Calculated properties

We ran r²SCAN on the V$_\text{Cu}^{×}$ defect in η-Ti$_3$Cu$_3$O (Wyckoff 16c, x = 0, y = 0, z = 0, copper-rich) and found that its defect formation energy without geometry optimisation is 1.76 eV and its change in total magnetization is 0.1 μ_B.
We ran r²SCAN on the V$_\text{O}^{×}$ defect in BiCuOSe [P4/nmm, no. 129] (oxygen-rich environment) and found that its defect formation energy without geometry optimisation is 3.68 eV and its change in total magnetization is 0.0 μ_B.
When the V$_\text{Sc}^{×}$ defect in Heusler ScPd$_2$Al (scandium-rich environment) is calculated with r²SCAN, the defect formation energy without geometry optimisation is 3.26 eV and the change in total magnetization is 0.0 μ_B.
We ran r²SCAN+rVV10 on the V$_\text{In}^{×}$ defect in 3R-InSe (under In-rich growth conditions, 3a site at x = 0, y = 0, z = 0.11) and found that its defect formation energy without geometry optimisation is 3.85 eV.